[r2SCAN+rVV10] bare α-Al2O3(0001), surface Al atom (bonded to 3 O, and to Cl of the adsorbate; 0.2 Å above the adsorbate-free surface's top heavy atom) beside intact adsorbed Cl2, coverage 0.73 per nm² (remark: at best metastable, as a reacted form is lower): d_min(Al–O) = 1.69 Å, longest Al–O bond = 1.73 Å, r(Al_surf–Cl_ads) = 2.36 Å